Formula; Symmetry; Method; Polycrystalline transverse sound velocity [km s⁻¹]; Debye temperature (elastic) [K]
CaO4Rb2Th; No. 10; PBEsol; 2.594; 327.6
N6Zn; No. 5; PBEsol; 1.720; 236.8